First-principles data

When a neutral missing gallium atom (VGa) in orthorhombic GaAu2Sr5 (No. 69) (32-atom simulation cell) is calculated with HISS, the electronic density of states near the Fermi level (within about 0.4 eV) is 0.617 states/eV per atom.
When a nickel atom occupying an iridium lattice site (NiIr) (next to 10 Ir and 2 Mn) in tetragonal Ir8Mn (No. 139) (1 of 24 replaced) is calculated with DFT (PBEsol), the electronic density of states near the Fermi level (within about 0.4 eV) is 0.916 states/eV per atom, the spin polarisation in the vicinity of the Fermi level is 8.65 % and the maximum local spin moment is 2.084 μB.
When Ba2V5O9 (P4/mmm) is calculated with r2SCAN meta-GGA, the electronic density of states near the Fermi level (within about 0.4 eV) is 0.362 states/eV per atom.
When a neutral calcium interstitial (Ca_i) in tetragonal Ga4NiRh3Ca2 (No. 115) (30-atom simulation cell) is calculated with HSE06 hybrid DFT, the electronic density of states near the Fermi level (within about 0.4 eV) is 0.313 states/eV per atom.
We ran HSE12s on a barium atom occupying a magnesium lattice site (BaMg) in cubic Rh2Mg (No. 227) (1 of 8 replaced) and found that its electronic density of states near the Fermi level (within about 0.4 eV) is 0.547 states/eV per atom.
When a tantalum atom occupying a niobium lattice site (TaNb) in tetragonal Mo7Nb (No. 123) (1 of 4 replaced) is calculated with DFT (PBEsol), the electronic density of states near the Fermi level (within about 0.4 eV) is 0.540 states/eV per atom.
When tetragonal PtCo4Ir3 (No. 99) is calculated with r2SCAN meta-GGA, the electronic density of states near the Fermi level (within about 0.4 eV) is 1.083 states/eV per atom, the spin polarisation in the vicinity of the Fermi level is -26.04 % and the maximum local spin moment is 2.094 μB.
We ran SCAN+rVV10 on Sc6AlSn (P4/mmm) and found that its electronic density of states near the Fermi level (within about 0.4 eV) is 1.422 states/eV per atom.
We ran HSE06 hybrid DFT on Zn substituting for Cu in SrCuO2 (Cmcm) (1 in 8) and found that its electronic density of states near the Fermi level (within about 0.4 eV) is 0.165 states/eV per atom.
When neutral antisite iridium on the scandium sublattice (IrSc) in cubic RhIrFeSc (No. 216) (32-atom simulation cell) is calculated with DFT (PBEsol), the electronic density of states near the Fermi level (within about 0.4 eV) is 0.847 states/eV per atom, the spin polarisation in the vicinity of the Fermi level is -45.41 %, the total magnetization of the cell is 34.61 μB and the maximum local spin moment is 3.190 μB.
We ran r2SCAN meta-GGA on Ga substituting for B (next to 1 C) in B6C (R-3m) (1 in 48) and found that its electronic density of states near the Fermi level (within about 0.4 eV) is 0.128 states/eV per atom.
We ran DFT-LDA on tetragonal NiIrO4 (No. 109) and found that its electronic density of states near the Fermi level (within about 0.4 eV) is 0.672 states/eV per atom and its maximum local spin moment is 0.000 μB.
We ran vdW-DF3-opt1 on tetragonal AgZnCuY3 (No. 139) and found that its electronic density of states near the Fermi level (within about 0.4 eV) is 0.858 states/eV per atom.
We ran r2SCAN+SOC on tetragonal Au4RhY5 (No. 123) and found that its electronic density of states near the Fermi level (within about 0.4 eV) is 0.574 states/eV per atom.
When hexagonal Ru3Ge (No. 194) is calculated with HISS (remark: doubtful: the average over energy may be far from the value at the Fermi level itself, and can even change the other way), the electronic density of states near the Fermi level (within about 0.4 eV) is 0.877 states/eV per atom.
We ran HSEsol on orthorhombic CoB (No. 63) and found that its electronic density of states near the Fermi level (within about 0.4 eV) is 0.189 states/eV per atom.
When orthorhombic Mo3W3Ta2 (No. 25) is calculated with HSE03, the electronic density of states near the Fermi level (within about 0.4 eV) is 0.395 states/eV per atom.
We ran r2SCAN meta-GGA on an iron atom occupying a manganese lattice site (FeMn) in cubic GaZnMn2 (No. 225) (1 of 16 replaced) and found that its electronic density of states near the Fermi level (within about 0.4 eV) is 0.467 states/eV per atom, its spin polarisation in the vicinity of the Fermi level is -35.00 %, its total magnetization of the cell is 56.53 μB and its maximum local spin moment is 3.749 μB.
We ran rMS-RPBEl on hexagonal Al3Pd2La (No. 191) and found that its electronic density of states near the Fermi level (within about 0.4 eV) is 0.484 states/eV per atom.
When a magnesium atom occupying a silver lattice site (MgAg) (4-fold site) in orthorhombic Bi4InAg3Sr2 (No. 21) (1 of 9 replaced) is calculated with DFT (PBEsol), the electronic density of states near the Fermi level (within about 0.4 eV) is 0.316 states/eV per atom.
We ran optB88-vdW on an iodine atom occupying a selenium lattice site (ISe) (site 2 of 8) in trigonal Pt5Se8Te2 (No. 156) (1 of 32 replaced) and found that its electronic density of states near the Fermi level (within about 0.4 eV) is 0.360 states/eV per atom.
When Fe10CoNi (P-1) is calculated with HISS, the electronic density of states near the Fermi level (within about 0.4 eV) is 0.282 states/eV per atom, the spin polarisation in the vicinity of the Fermi level is -31.93 % and the maximum local spin moment is 3.115 μB.
When Ba substituting for La in La2Pt4AlGe3 (P-4m2) (1 in 8) is calculated with vdW-DF-cx, the electronic density of states near the Fermi level (within about 0.4 eV) is 0.555 states/eV per atom.
When a neutral missing tin atom (VSn) in rhombohedral SnPd4Sc2Mg (No. 166) (32-atom simulation cell) is calculated with HSE06 hybrid DFT, the electronic density of states near the Fermi level (within about 0.4 eV) is 0.392 states/eV per atom.